Computed values

Q: What does DFT (r2SCAN) give for Pd₃Co (space group P6₃/mmc)?
A: The computed band gap is 0.00 eV.